Relaxed structures from a DFT study of these cases:
- a layer of atomic F on the Al-terminated RuAl(100) surface; 5.6 F atoms/nm²
- subsurface interstitial F under the Al-terminated RuAl(100) surface
- inward diffusion of F at the Al-terminated RuAl(100) surface
- outward diffusion of F at the Al-terminated RuAl(100) surface
- the transition state for diffusion of F into the Al-terminated RuAl(100) surface

They can include metastable forms, forms that only their symmetry keeps from distorting, and reference structures, such as a clean host or a free molecule. Many lattices were held, and may come from another functional. Learned potentials proposed many of the starting structures, and made any amorphous part.

A slab (40 Al, 4 F and 32 Ru atoms), relaxed in rev-vdW-DF2 with the first 24 atoms held:
76
Lattice="8.4615 0 0 0 8.4615 0 0 0 25.5" pbc="T T F"
Al 0 0 5.5
Al 4.231 0 5.5
Al 2.115 2.115 5.5
Al 6.346 2.115 5.5
Al 0 4.231 5.5
Al 4.231 4.231 5.5
Al 2.115 6.346 5.5
Al 6.346 6.346 5.5
Ru 2.115 0 6.996
Ru 6.346 0 6.996
Ru 0 2.115 6.996
Ru 4.231 2.115 6.996
Ru 2.115 4.231 6.996
Ru 6.346 4.231 6.996
Ru 0 6.346 6.996
Ru 4.231 6.346 6.996
Al 0 0 8.492
Al 4.231 0 8.492
Al 2.115 2.115 8.492
Al 6.346 2.115 8.492
Al 0 4.231 8.492
Al 4.231 4.231 8.492
Al 2.115 6.346 8.492
Al 6.346 6.346 8.492
Ru 6.345 0.001 9.987
Ru 4.23 2.116 9.986
Ru 8.46 2.114 9.986
Ru 2.116 4.23 9.986
Ru 6.346 4.232 9.985
Ru 0.001 6.345 9.987
Ru 4.232 6.346 9.985
Ru 2.114 8.461 9.986
Al 4.228 0.002 11.474
Al 2.116 2.117 11.476
Al 6.343 2.118 11.477
Al 0.002 4.228 11.474
Al 4.23 4.23 11.477
Al 2.118 6.343 11.477
Al 6.35 6.35 11.475
Al 8.456 8.456 11.474
Ru 2.108 0 12.959
Ru 6.339 0.006 12.962
Ru 0 2.109 12.959
Ru 4.226 2.116 12.967
Ru 2.116 4.227 12.967
Ru 6.348 4.236 12.96
Ru 0.006 6.339 12.962
Ru 4.235 6.348 12.96
Al 0.005 0.005 14.446
Al 8.455 4.182 14.45
Al 4.182 8.456 14.45
Al 2.104 2.104 14.488
Al 6.352 2.164 14.471
Al 4.241 4.241 14.455
Al 6.34 6.34 14.458
Al 2.164 6.352 14.471
Ru 6.327 0.039 15.894
Ru 0.039 6.327 15.894
Ru 4.226 2.119 15.988
Ru 8.456 2.062 16.045
Ru 2.119 4.226 15.988
Ru 6.352 4.258 16.039
Ru 4.258 6.352 16.039
Ru 2.062 8.456 16.045
Al 4.216 0.016 17.238
Al 0.016 4.216 17.239
Al 4.225 4.225 17.272
Al 6.433 6.433 17.343
Al 6.336 2.13 17.45
Al 8.364 8.364 17.379
Al 2.113 2.113 17.483
Al 2.13 6.336 17.45
F 7.372 7.37 18.71
F 6.302 2.053 19.148
F 2.052 6.301 19.148
F 2.158 2.159 19.179

A slab (40 Al, 4 F and 32 Ru atoms), relaxed in rev-vdW-DF2 with the first 24 atoms held:
76
Lattice="8.4615 0 0 0 8.4615 0 0 0 25.5" pbc="T T F"
Al 0 0 5.5
Al 4.231 0 5.5
Al 2.115 2.115 5.5
Al 6.346 2.115 5.5
Al 0 4.231 5.5
Al 4.231 4.231 5.5
Al 2.115 6.346 5.5
Al 6.346 6.346 5.5
Ru 2.115 0 6.996
Ru 6.346 0 6.996
Ru 0 2.115 6.996
Ru 4.231 2.115 6.996
Ru 2.115 4.231 6.996
Ru 6.346 4.231 6.996
Ru 0 6.346 6.996
Ru 4.231 6.346 6.996
Al 0 0 8.492
Al 4.231 0 8.492
Al 2.115 2.115 8.492
Al 6.346 2.115 8.492
Al 0 4.231 8.492
Al 4.231 4.231 8.492
Al 2.115 6.346 8.492
Al 6.346 6.346 8.492
Ru 2.116 0 9.986
Ru 6.346 0 9.986
Ru 0 2.115 9.986
Ru 4.231 2.115 9.986
Ru 2.116 4.231 9.986
Ru 6.346 4.231 9.986
Ru 0 6.346 9.986
Ru 4.231 6.346 9.986
Al 0 0 11.475
Al 4.231 0 11.474
Al 2.116 2.116 11.477
Al 6.346 2.115 11.477
Al 0 4.231 11.475
Al 4.231 4.231 11.475
Al 2.116 6.346 11.477
Al 6.346 6.346 11.477
Ru 2.116 0 12.962
Ru 6.347 0 12.962
Ru 0 2.115 12.962
Ru 4.231 2.115 12.962
Ru 2.116 4.231 12.962
Ru 6.347 4.231 12.962
Ru 0 6.346 12.962
Ru 4.231 6.346 12.962
Al 0.001 0 14.448
Al 4.232 0 14.448
Al 0.001 4.231 14.448
Al 4.232 4.231 14.448
Al 2.116 2.116 14.476
Al 6.347 2.116 14.476
Al 2.116 6.346 14.476
Al 6.347 6.346 14.476
Ru 2.116 0 15.991
Ru 6.347 0 15.991
Ru 0.001 2.115 15.991
Ru 4.231 2.115 15.991
Ru 2.116 4.231 15.991
Ru 6.347 4.231 15.991
Ru 0.001 6.346 15.991
Ru 4.232 6.346 15.991
Al 0.001 0 17.255
Al 4.232 0 17.255
Al 0.001 4.231 17.255
Al 4.231 4.231 17.255
Al 2.116 2.116 17.453
Al 6.347 2.115 17.453
Al 2.116 6.346 17.453
Al 6.347 6.346 17.453
F 2.115 2.117 19.148
F 6.346 2.117 19.148
F 2.115 6.348 19.148
F 6.346 6.347 19.148

A slab (40 Al, 4 F and 32 Ru atoms), relaxed in rev-vdW-DF2 with the first 24 atoms held:
76
Lattice="8.4615 0 0 0 8.4615 0 0 0 25.5" pbc="T T F"
Al 0 0 5.5
Al 4.231 0 5.5
Al 2.115 2.115 5.5
Al 6.346 2.115 5.5
Al 0 4.231 5.5
Al 4.231 4.231 5.5
Al 2.115 6.346 5.5
Al 6.346 6.346 5.5
Ru 2.115 0 6.996
Ru 6.346 0 6.996
Ru 0 2.115 6.996
Ru 4.231 2.115 6.996
Ru 2.115 4.231 6.996
Ru 6.346 4.231 6.996
Ru 0 6.346 6.996
Ru 4.231 6.346 6.996
Al 0 0 8.492
Al 4.231 0 8.492
Al 2.115 2.115 8.492
Al 6.346 2.115 8.492
Al 0 4.231 8.492
Al 4.231 4.231 8.492
Al 2.115 6.346 8.492
Al 6.346 6.346 8.492
Ru 6.347 0.003 9.986
Ru 0 2.117 9.985
Ru 4.231 2.113 9.985
Ru 2.118 4.23 9.985
Ru 6.349 4.234 9.985
Ru 4.228 6.344 9.985
Ru 8.46 6.348 9.987
Ru 2.116 8.46 9.986
Al 0.001 0.003 11.476
Al 2.116 2.115 11.475
Al 6.343 2.122 11.474
Al 0.01 4.237 11.474
Al 4.236 4.222 11.474
Al 2.106 6.343 11.475
Al 6.34 6.357 11.472
Al 4.234 8.458 11.474
Ru 6.351 0.015 12.964
Ru 4.23 2.102 12.963
Ru 8.461 2.122 12.965
Ru 2.123 4.226 12.963
Ru 6.361 4.247 12.953
Ru 4.218 6.338 12.954
Ru 8.45 6.357 12.963
Ru 2.117 8.459 12.965
Al 4.277 4.2 14.437
Al 6.3 6.383 14.443
Al 0.041 0.044 14.482
Al 2.082 2.077 14.459
Al 6.363 2.17 14.453
Al 0.032 4.227 14.46
Al 2.08 6.356 14.454
Al 4.22 8.413 14.462
Ru 6.377 0.072 15.948
Ru 4.231 2.05 15.937
Ru 2.177 4.21 15.934
Ru 8.395 6.39 15.946
Ru 6.408 4.31 15.976
Ru 4.171 6.274 15.972
Ru 8.422 2.15 16.098
Ru 2.134 8.407 16.095
Al 2.126 2.105 17.238
Al 4.324 4.128 17.333
Al 6.249 6.465 17.343
Al 6.271 2.232 17.38
Al 0.101 4.324 17.365
Al 2.006 6.253 17.373
Al 4.306 8.356 17.364
Al 0 0.018 17.479
F 5.254 7.426 18.748
F 5.28 3.168 18.758
F 1.062 5.26 18.753
F 8.387 8.405 19.181

A slab (40 Al, 4 F and 32 Ru atoms), relaxed in rev-vdW-DF2 with the first 24 atoms held:
76
Lattice="8.4615 0 0 0 8.4615 0 0 0 25.5" pbc="T T F"
Al 0 0 5.5
Al 4.231 0 5.5
Al 2.115 2.115 5.5
Al 6.346 2.115 5.5
Al 0 4.231 5.5
Al 4.231 4.231 5.5
Al 2.115 6.346 5.5
Al 6.346 6.346 5.5
Ru 2.115 0 6.996
Ru 6.346 0 6.996
Ru 0 2.115 6.996
Ru 4.231 2.115 6.996
Ru 2.115 4.231 6.996
Ru 6.346 4.231 6.996
Ru 0 6.346 6.996
Ru 4.231 6.346 6.996
Al 0 0 8.492
Al 4.231 0 8.492
Al 2.115 2.115 8.492
Al 6.346 2.115 8.492
Al 0 4.231 8.492
Al 4.231 4.231 8.492
Al 2.115 6.346 8.492
Al 6.346 6.346 8.492
Ru 2.116 0 9.985
Ru 6.346 0.001 9.986
Ru -0.001 2.116 9.986
Ru 4.231 2.115 9.985
Ru 2.115 4.232 9.986
Ru 6.347 4.23 9.987
Ru 0.001 6.346 9.986
Ru 4.23 6.347 9.986
Al 0.001 0 11.474
Al 4.231 0 11.475
Al 2.114 2.117 11.476
Al 6.345 2.115 11.477
Al 0.002 4.229 11.476
Al 4.231 4.231 11.474
Al 2.116 6.347 11.477
Al 6.346 6.347 11.474
Ru 2.112 0 12.96
Ru 4.231 2.119 12.96
Ru 8.458 2.116 12.963
Ru 2.115 4.234 12.964
Ru 6.349 4.233 12.963
Ru 4.234 6.343 12.96
Ru 8.459 6.343 12.963
Ru 6.35 8.459 12.96
Al 4.23 0.001 14.435
Al 2.11 2.122 14.452
Al 6.343 2.124 14.467
Al 4.238 4.229 14.453
Al 8.46 4.232 14.472
Al 6.354 6.338 14.482
Al 2.108 6.35 14.468
Al 0.002 8.454 14.453
Ru 6.345 0 15.97
Ru 4.241 2.114 15.976
Ru 8.435 2.129 15.993
Ru 6.371 4.231 16.027
Ru 2.102 4.258 15.993
Ru -0.001 6.322 16.027
Ru 4.231 6.347 15.97
Ru 2.117 8.452 15.977
Al 2.108 2.123 17.231
Al 4.234 4.237 17.244
Al 4.238 8.455 17.248
Al 8.456 8.458 17.244
Al 6.333 2.107 17.465
Al 0.011 4.22 17.488
Al 2.124 6.36 17.464
Al 6.338 6.355 17.464
F 6.137 1.946 19.14
F 6.208 6.484 19.146
F 2.285 6.557 19.14
F 0.202 4.029 19.155

A slab (40 Al, 4 F and 32 Ru atoms), relaxed in rev-vdW-DF2 with the first 24 atoms held:
76
Lattice="8.4615 0 0 0 8.4615 0 0 0 25.5" pbc="T T F"
Al 0 0 5.5
Al 4.231 0 5.5
Al 2.115 2.115 5.5
Al 6.346 2.115 5.5
Al 0 4.231 5.5
Al 4.231 4.231 5.5
Al 2.115 6.346 5.5
Al 6.346 6.346 5.5
Ru 2.115 0 6.996
Ru 6.346 0 6.996
Ru 0 2.115 6.996
Ru 4.231 2.115 6.996
Ru 2.115 4.231 6.996
Ru 6.346 4.231 6.996
Ru 0 6.346 6.996
Ru 4.231 6.346 6.996
Al 0 0 8.492
Al 4.231 0 8.492
Al 2.115 2.115 8.492
Al 6.346 2.115 8.492
Al 0 4.231 8.492
Al 4.231 4.231 8.492
Al 2.115 6.346 8.492
Al 6.346 6.346 8.492
Ru 2.114 -0.001 9.986
Ru 6.346 -0.001 9.985
Ru -0.001 2.114 9.986
Ru 4.232 2.117 9.985
Ru 2.118 4.232 9.985
Ru 6.347 4.229 9.987
Ru -0.001 6.346 9.985
Ru 4.229 6.347 9.987
Al 0.001 0.001 11.477
Al 4.227 0.003 11.474
Al 2.113 2.114 11.475
Al 6.348 2.114 11.477
Al 0.003 4.227 11.474
Al 4.235 4.236 11.475
Al 2.114 6.348 11.477
Al 6.342 6.342 11.472
Ru 2.112 0.001 12.968
Ru 0 2.112 12.968
Ru 4.23 2.119 12.958
Ru 2.119 4.23 12.958
Ru 6.355 4.228 12.96
Ru 8.455 6.346 12.959
Ru 4.228 6.355 12.96
Ru 6.346 8.455 12.959
Al 4.225 4.225 14.436
Al 4.236 0.049 14.453
Al 2.118 2.118 14.465
Al 6.34 2.066 14.463
Al 0.049 4.236 14.453
Al 2.066 6.34 14.463
Al 6.358 6.359 14.461
Al 8.45 8.449 14.478
Ru 6.367 4.198 15.883
Ru 4.198 6.367 15.883
Ru 8.439 2.093 16.001
Ru 4.25 2.168 16.025
Ru 2.168 4.25 16.026
Ru 2.093 8.439 16.001
Ru 8.437 6.358 16.056
Ru 6.359 8.437 16.057
Al 4.218 0.009 17.229
Al 0.01 4.218 17.229
Al 2.111 2.11 17.251
Al 6.265 6.264 17.35
Al 4.333 4.332 17.369
Al 6.345 2.104 17.46
Al 2.105 6.344 17.46
Al 8.458 8.457 17.506
F 5.312 5.314 18.696
F 6.212 2.341 19.136
F 2.338 6.213 19.137
F 0.047 0.049 19.196

A slab (40 Al, 4 F and 32 Ru atoms), relaxed in rev-vdW-DF2 with the first 24 atoms held:
76
Lattice="8.4615 0 0 0 8.4615 0 0 0 25.5" pbc="T T F"
Al 0 0 5.5
Al 4.231 0 5.5
Al 2.115 2.115 5.5
Al 6.346 2.115 5.5
Al 0 4.231 5.5
Al 4.231 4.231 5.5
Al 2.115 6.346 5.5
Al 6.346 6.346 5.5
Ru 2.115 0 6.996
Ru 6.346 0 6.996
Ru 0 2.115 6.996
Ru 4.231 2.115 6.996
Ru 2.115 4.231 6.996
Ru 6.346 4.231 6.996
Ru 0 6.346 6.996
Ru 4.231 6.346 6.996
Al 0 0 8.492
Al 4.231 0 8.492
Al 2.115 2.115 8.492
Al 6.346 2.115 8.492
Al 0 4.231 8.492
Al 4.231 4.231 8.492
Al 2.115 6.346 8.492
Al 6.346 6.346 8.492
Ru 6.343 0 9.984
Ru -0.001 2.116 9.994
Ru 4.23 2.114 9.979
Ru 2.116 4.234 9.983
Ru 6.348 4.228 9.987
Ru 0.002 6.348 9.979
Ru 4.229 6.347 9.985
Ru 2.124 8.453 9.98
Al 2.128 2.099 11.444
Al 0.017 8.45 11.443
Al 6.301 2.106 11.476
Al 4.225 4.24 11.467
Al 0.011 4.276 11.472
Al 2.125 6.342 11.491
Al 6.336 6.351 11.466
Al 4.234 8.452 11.488
Ru 0.011 2.105 12.83
Ru 6.326 4.258 12.939
Ru 4.179 2.113 12.957
Ru 2.123 4.202 12.979
Ru 4.235 6.343 12.988
Ru 0 6.399 12.956
Ru 6.377 8.446 12.976
Ru 2.115 8.46 12.996
Al 6.129 1.975 14.415
Al 0.128 4.457 14.417
Al 2.123 2.092 14.538
Al 4.231 4.212 14.486
Al 2.144 6.35 14.524
Al 6.373 6.35 14.529
Al 4.229 8.431 14.494
Al 0.023 8.451 14.533
F 7.717 2.849 14.869
Ru 4.263 6.321 16.038
Ru 6.415 0.008 16.077
Ru 4.275 2.107 16.062
Ru 2.114 4.185 16.055
Ru 0.012 6.319 16.092
Ru 2.122 8.439 16.062
Ru 6.33 4.236 16.151
Ru 0.102 1.992 16.628
Al 4.223 4.227 17.33
Al 4.27 8.421 17.289
Al 2.294 2.088 17.485
Al 0.046 4.285 17.45
Al 2.167 6.31 17.502
Al 6.343 6.335 17.542
Al 0.02 8.286 17.524
Al 6.28 2.052 17.683
F 2.122 6.339 19.212
F 6.346 6.353 19.245
F 5.951 2.076 19.352

A slab (40 Al, 4 F and 32 Ru atoms), relaxed in rev-vdW-DF2 with the first 24 atoms held:
76
Lattice="8.4615 0 0 0 8.4615 0 0 0 25.5" pbc="T T F"
Al 0 0 5.5
Al 4.231 0 5.5
Al 2.115 2.115 5.5
Al 6.346 2.115 5.5
Al 0 4.231 5.5
Al 4.231 4.231 5.5
Al 2.115 6.346 5.5
Al 6.346 6.346 5.5
Ru 2.115 0 6.996
Ru 6.346 0 6.996
Ru 0 2.115 6.996
Ru 4.231 2.115 6.996
Ru 2.115 4.231 6.996
Ru 6.346 4.231 6.996
Ru 0 6.346 6.996
Ru 4.231 6.346 6.996
Al 0 0 8.492
Al 4.231 0 8.492
Al 2.115 2.115 8.492
Al 6.346 2.115 8.492
Al 0 4.231 8.492
Al 4.231 4.231 8.492
Al 2.115 6.346 8.492
Al 6.346 6.346 8.492
Ru 2.116 0.005 9.986
Ru 6.346 0.007 9.983
Ru 0.006 2.115 9.986
Ru 4.225 2.115 9.986
Ru 2.116 4.225 9.986
Ru 6.346 4.224 9.983
Ru 0.007 6.346 9.983
Ru 4.224 6.346 9.983
Al 6.346 2.115 11.449
Al 2.115 6.345 11.449
Al 6.346 6.346 11.397
Al 0.006 0.005 11.479
Al 4.225 0.005 11.479
Al 2.116 2.114 11.489
Al 0.006 4.224 11.479
Al 4.226 4.224 11.479
Ru 2.116 -0.001 12.984
Ru 6.347 0.069 12.976
Ru 0.002 2.114 12.983
Ru 4.23 2.113 12.983
Ru 2.116 4.227 12.983
Ru 6.347 4.161 12.977
Ru 0.07 6.345 12.977
Ru 4.161 6.345 12.976
Al 6.346 6.347 13.945
Al 0.011 0.009 14.48
Al 4.221 0.009 14.481
Al 2.116 2.113 14.506
Al 6.347 2.113 14.548
Al 0.013 4.217 14.48
Al 4.22 4.218 14.48
Al 2.116 6.343 14.548
F 6.35 6.336 15.686
Ru 4.259 2.114 16.062
Ru 8.435 2.113 16.062
Ru 2.116 4.254 16.062
Ru 2.116 8.431 16.062
Ru 6.347 0.047 16.158
Ru 6.348 4.178 16.153
Ru 0.051 6.344 16.154
Ru 4.182 6.344 16.156
Al 2.116 2.112 17.289
Al 0.037 0.034 17.374
Al 4.195 0.034 17.374
Al 0.037 4.192 17.374
Al 4.196 4.193 17.374
Al 6.347 2.112 17.589
Al 2.117 6.344 17.589
Al 6.345 6.349 17.94
F 6.346 2.117 19.291
F 2.116 6.346 19.29
F 6.346 6.347 19.623

A slab (40 Al, 4 F and 32 Ru atoms), relaxed in rev-vdW-DF2 with the first 24 atoms held:
76
Lattice="8.4615 0 0 0 8.4615 0 0 0 25.5" pbc="T T F"
Al 0 0 5.5
Al 4.231 0 5.5
Al 2.115 2.115 5.5
Al 6.346 2.115 5.5
Al 0 4.231 5.5
Al 4.231 4.231 5.5
Al 2.115 6.346 5.5
Al 6.346 6.346 5.5
Ru 2.115 0 6.996
Ru 6.346 0 6.996
Ru 0 2.115 6.996
Ru 4.231 2.115 6.996
Ru 2.115 4.231 6.996
Ru 6.346 4.231 6.996
Ru 0 6.346 6.996
Ru 4.231 6.346 6.996
Al 0 0 8.492
Al 4.231 0 8.492
Al 2.115 2.115 8.492
Al 6.346 2.115 8.492
Al 0 4.231 8.492
Al 4.231 4.231 8.492
Al 2.115 6.346 8.492
Al 6.346 6.346 8.492
Ru 2.115 0 9.995
Ru 0.001 2.114 9.987
Ru 4.231 2.119 9.983
Ru 2.117 4.233 9.978
Ru 6.345 4.232 9.985
Ru 4.239 6.338 9.981
Ru 8.459 6.346 9.983
Ru 6.344 8.461 9.978
Al 2.132 6.332 11.446
Al 4.244 8.446 11.442
Al 6.339 2.126 11.47
Al 2.124 2.162 11.472
Al 4.24 4.228 11.488
Al 8.452 4.237 11.466
Al 6.35 6.337 11.486
Al 8.415 8.453 11.472
Ru 2.127 8.451 12.822
Ru 8.436 2.139 12.941
Ru 4.238 2.086 12.978
Ru 6.348 4.235 12.988
Ru 2.117 4.283 12.955
Ru 0.023 6.338 12.977
Ru 4.239 6.347 13.002
Ru 6.293 8.456 12.955
Al 2.239 2.338 14.418
Al 8.238 8.334 14.411
Al 6.343 2.091 14.504
Al 0.018 4.236 14.487
Al 4.26 4.235 14.494
Al 2.137 6.336 14.528
Al 6.343 6.317 14.545
Al 4.246 8.434 14.527
F 1.396 0.713 14.853
Ru 6.368 4.197 16.038
Ru 4.248 2.041 16.054
Ru 8.426 2.123 16.134
Ru 2.127 4.222 16.068
Ru 0.074 6.347 16.074
Ru 4.226 6.334 16.088
Ru 6.379 8.447 16.09
Ru 2.257 8.273 16.606
Al 4.269 4.18 17.293
Al 8.46 4.233 17.323
Al 2.165 2.149 17.397
Al 8.415 8.403 17.448
Al 6.353 2.116 17.546
Al 6.388 6.29 17.498
Al 4.418 8.431 17.521
Al 2.126 6.154 17.768
F 6.337 6.349 19.205
F 6.328 2.104 19.252
F 2.086 5.755 19.42

A slab (40 Al, 4 F and 32 Ru atoms), relaxed in rev-vdW-DF2 with the first 24 atoms held:
76
Lattice="8.4615 0 0 0 8.4615 0 0 0 25.5" pbc="T T F"
Al 0 0 5.5
Al 4.231 0 5.5
Al 2.115 2.115 5.5
Al 6.346 2.115 5.5
Al 0 4.231 5.5
Al 4.231 4.231 5.5
Al 2.115 6.346 5.5
Al 6.346 6.346 5.5
Ru 2.115 0 6.996
Ru 6.346 0 6.996
Ru 0 2.115 6.996
Ru 4.231 2.115 6.996
Ru 2.115 4.231 6.996
Ru 6.346 4.231 6.996
Ru 0 6.346 6.996
Ru 4.231 6.346 6.996
Al 0 0 8.492
Al 4.231 0 8.492
Al 2.115 2.115 8.492
Al 6.346 2.115 8.492
Al 0 4.231 8.492
Al 4.231 4.231 8.492
Al 2.115 6.346 8.492
Al 6.346 6.346 8.492
Ru 2.112 0.003 9.982
Ru 6.35 0.002 9.981
Ru 0.004 2.111 9.982
Ru 4.228 2.115 9.981
Ru 2.113 4.228 9.981
Ru 6.345 4.231 9.99
Ru 0.001 6.35 9.982
Ru 4.231 6.345 9.986
Al 0.009 0.004 11.486
Al 4.218 0.003 11.456
Al 2.112 2.108 11.485
Al 6.361 2.113 11.455
Al 0.003 4.216 11.452
Al 4.202 4.212 11.471
Al 2.112 6.359 11.459
Al 6.364 6.374 11.472
Ru 6.361 4.218 12.883
Ru 4.21 6.367 12.909
Ru 6.34 0.04 12.953
Ru 0.001 2.117 12.998
Ru 4.246 2.085 12.964
Ru 2.071 4.237 12.958
Ru 0.028 6.331 12.961
Ru 2.119 8.459 12.993
Al 4.022 4.048 14.392
Al 6.545 6.572 14.426
Al 0.03 0.023 14.503
Al 4.246 0.004 14.497
Al 2.096 2.087 14.51
Al 6.351 2.109 14.515
Al 0.008 4.231 14.508
Al 2.112 6.333 14.512
F 5.382 5.216 14.934
Ru 4.295 2.134 16.067
Ru 8.436 2.12 16.084
Ru 2.148 4.265 16.072
Ru 8.457 6.302 16.075
Ru 2.133 8.422 16.058
Ru 6.331 8.449 16.075
Ru 4.145 6.437 16.281
Ru 6.488 4.088 16.391
Al 2.135 2.101 17.275
Al 0.006 8.437 17.297
Al 4.237 0.072 17.401
Al 4.212 4.198 17.42
Al 0.132 4.229 17.458
Al 2.069 6.356 17.619
Al 6.409 6.398 17.632
Al 6.362 2.005 17.682
F 1.951 6.331 19.317
F 6.429 6.465 19.326
F 6.325 1.83 19.372

A slab (40 Al, 4 F and 32 Ru atoms), relaxed in rev-vdW-DF2 with the first 24 atoms held:
76
Lattice="8.4615 0 0 0 8.4615 0 0 0 25.5" pbc="T T F"
Al 0 0 5.5
Al 4.231 0 5.5
Al 2.115 2.115 5.5
Al 6.346 2.115 5.5
Al 0 4.231 5.5
Al 4.231 4.231 5.5
Al 2.115 6.346 5.5
Al 6.346 6.346 5.5
Ru 2.115 0 6.996
Ru 6.346 0 6.996
Ru 0 2.115 6.996
Ru 4.231 2.115 6.996
Ru 2.115 4.231 6.996
Ru 6.346 4.231 6.996
Ru 0 6.346 6.996
Ru 4.231 6.346 6.996
Al 0 0 8.492
Al 4.231 0 8.492
Al 2.115 2.115 8.492
Al 6.346 2.115 8.492
Al 0 4.231 8.492
Al 4.231 4.231 8.492
Al 2.115 6.346 8.492
Al 6.346 6.346 8.492
Ru 6.345 0.004 9.982
Ru 4.233 2.118 9.982
Ru 8.459 2.119 9.98
Ru 2.118 4.231 9.983
Ru 6.34 4.225 9.982
Ru 0.001 6.347 9.993
Ru 4.234 6.344 9.98
Ru 2.113 8.46 9.985
Al 6.344 6.332 11.449
Al 4.232 0.014 11.461
Al 8.448 0.041 11.471
Al 2.127 2.12 11.464
Al 6.337 2.116 11.488
Al 4.23 4.221 11.486
Al 8.447 4.227 11.451
Al 2.154 6.334 11.472
Ru 2.135 0.024 12.931
Ru 4.286 6.349 12.947
Ru 8.453 6.341 12.858
Ru 4.23 2.115 12.991
Ru -0.001 2.167 12.957
Ru 2.094 4.214 12.974
Ru 6.344 4.23 13.003
Ru 6.325 8.444 12.969
Al 8.304 0.221 14.399
Al 2.352 6.2 14.404
Al 2.094 2.116 14.501
Al 6.315 2.13 14.531
Al 4.245 4.205 14.5
Al 8.444 4.219 14.51
Al 6.328 6.339 14.53
Al 4.23 8.442 14.492
F 0.837 7.169 14.912
Ru 4.217 2.095 16.036
Ru 8.436 2.085 16.071
Ru 6.345 4.244 16.104
Ru 2.043 4.263 16.066
Ru 4.204 6.342 16.076
Ru 6.347 8.405 16.075
Ru 2.147 0.019 16.221
Ru 8.27 6.168 16.465
Al 2.112 2.153 17.338
Al 4.192 4.207 17.294
Al 8.4 0.011 17.42
Al 4.259 8.454 17.357
Al 6.301 2.081 17.503
Al 8.449 4.057 17.504
Al 2.15 6.291 17.643
Al 6.177 6.348 17.726
F 6.342 2.132 19.212
F 2.237 6.248 19.338
F 5.946 6.394 19.405

A slab (40 Al, 4 F and 32 Ru atoms), relaxed in rev-vdW-DF2 with the first 24 atoms held:
76
Lattice="8.4615 0 0 0 8.4615 0 0 0 25.5" pbc="T T F"
Al 0 0 5.5
Al 4.231 0 5.5
Al 2.115 2.115 5.5
Al 6.346 2.115 5.5
Al 0 4.231 5.5
Al 4.231 4.231 5.5
Al 2.115 6.346 5.5
Al 6.346 6.346 5.5
Ru 2.115 0 6.996
Ru 6.346 0 6.996
Ru 0 2.115 6.996
Ru 4.231 2.115 6.996
Ru 2.115 4.231 6.996
Ru 6.346 4.231 6.996
Ru 0 6.346 6.996
Ru 4.231 6.346 6.996
Al 0 0 8.492
Al 4.231 0 8.492
Al 2.115 2.115 8.492
Al 6.346 2.115 8.492
Al 0 4.231 8.492
Al 4.231 4.231 8.492
Al 2.115 6.346 8.492
Al 6.346 6.346 8.492
Ru 2.115 0.01 9.994
Ru 6.346 0.028 9.995
Ru 0.01 2.115 9.993
Ru 4.22 2.115 9.993
Ru 2.116 4.22 9.993
Ru 6.346 4.203 9.999
Ru 0.028 6.346 9.997
Ru 4.203 6.346 9.998
Al 6.347 6.351 11.185
Al 0.015 0.016 11.486
Al 4.216 0.016 11.486
Al 2.115 2.113 11.531
Al 6.346 2.108 11.468
Al 0.017 4.215 11.485
Al 4.214 4.215 11.485
Al 2.115 6.345 11.468
Ru 6.347 0.134 13.021
Ru 4.235 2.116 13.019
Ru 8.456 2.116 13.019
Ru 6.346 4.072 13.021
Ru 2.116 4.233 13.019
Ru 0.145 6.349 13.021
Ru 4.084 6.349 13.021
Ru 2.116 8.454 13.019
F 6.343 6.315 13.058
Al 2.115 2.113 14.527
Al 0.012 0.013 14.556
Al 4.219 0.013 14.556
Al 6.346 2.107 14.605
Al 0.014 4.219 14.557
Al 4.217 4.219 14.557
Al 2.115 6.345 14.604
Al 6.347 6.354 14.92
Ru 6.346 0.02 16.123
Ru 4.245 2.115 16.099
Ru 8.448 2.115 16.099
Ru 2.115 4.244 16.099
Ru 6.346 4.212 16.113
Ru 0.019 6.346 16.118
Ru 4.212 6.346 16.118
Ru 2.115 8.447 16.099
Al 2.116 2.115 17.334
Al 0.003 0.002 17.37
Al 4.228 0.002 17.37
Al 0.001 4.229 17.368
Al 4.23 4.229 17.368
Al 6.346 2.117 17.594
Al 2.116 6.346 17.594
Al 6.347 6.345 17.632
F 6.346 2.121 19.295
F 2.116 6.347 19.295
F 6.347 6.341 19.327
